First-principles data

perovskite TcCaO₃ by HSE06 hybrid DFT -> max. atomic moment 1.63 μB, volume magnetization μ_0M 0.00 T, energy advantage of parallel spin alignment over the best alternative arrangement -197.7 meV per magnetic atom